rhombohedral lead zirconium oxide (PbZrO₃) in R3̄, No. 148 by r²SCAN → min. optical phonon freq. at Γ (imag. as negative) 86.43 1/cm
orthorhombic Mg₂Cd₂HgSe₅ in Imm2, No. 44 by r²SCAN+SOC → cell volume per atom 27.8 A^3/atom